Calculated properties

Task: estimate the r2SCAN+rVV10 result for a P4mm KNbO₃(001) slab between two IrO₂-terminated SrIrO₃(001) electrodes held at the same potential (17 cation planes thick, ending in KO, cubic perovskite SrIrO3 strained to fit the film, abrupt single-domain model, at the interface that the polarization points away from) (remark: not checked against measurements).
Answer: K(film)–Ir(electrode) contacts per unit interface area 25.4 per nm², shortest K(film)–Ir(electrode) distance 3.39 Å, average K–Ir contact length (K in the film, Ir in the electrode) 3.39 Å, K(film)–Sr(electrode) contacts per unit interface area 6.3 per nm², shortest K(film)–Sr(electrode) distance 3.88 Å and average K–Sr contact length (K in the film, Sr in the electrode) 3.88 Å